Simulation summary

Calculations on oxygen vacancy in TiN(001)/m-HfO2(010)/TiN(001) stack with 7.5 extra O atoms per nm² (2.1 angstrom from the electrode's outer atomic plane at interface no. 2, bonding partners 2 Hf and 1 Ti, 9.4×10¹³ per square centimetre) with LAK (remark: one site in one model; includes a wider rearrangement of the stack; only its sign was checked against measurements) yield a shift of the electron barrier (positive if the effective work function rises) of -0.11 eV.
With r²SCAN, we obtain for polar orthorhombic ZrO2 (space group Pca2_1) with 3.12% of the cations replaced by Mg and 3.12% by W (fully relaxed (zero stress), one Zr30MgWO64 SQS realization, single ferroelectric domain, Voigt axes 1 ∥ long lattice vector and 3 ∥ P counted from fluorite) (remark: not checked against measurements) a piezoelectric constant e33 of -1.72 C/m², a piezoelectric constant e31 of -2.64 C/m², a piezoelectric constant e32 of -2.09 C/m², a piezoelectric constant e15 of -0.40 C/m² and a piezoelectric constant e24 of 0.70 C/m².
With BEEF-vdW + harmonic transition-state theory on rescaled rev-vdW-DF2 geometries and vibrations, we obtain for S migration toward the interior of NiSi at its Ni/Si-terminated (111) facet (axes b < a < c, 1.3 S atoms/nm², from its most stable site on the surface to that up to 2.15 Å deep) (remark: not checked against measurements; rough, as the saddle is mainly a motion of other atoms; the saddle leads to a state with a displaced host atom) a log10 of the rate constant in s⁻¹ (200 °C) of -33.9, a log10 of the rate constant in s⁻¹ (300 °C) of -25.9 and a log10 of the rate constant in s⁻¹ (400 °C) of -20.2.
Calculations on 1,3-diisopropylimidazol-2-ylidene adsorbed on non-crystalline Al2O3 with 7.2 surface OH groups per square nanometer (simulation cell cross-section 2.22 nm²) with r2SCAN+rVV10 (remark: not checked against measurements; one patch of a glass that a learned potential made; the slab has a lower form) yield a molecular adsorption energy (negative if bound) of -2.09 eV.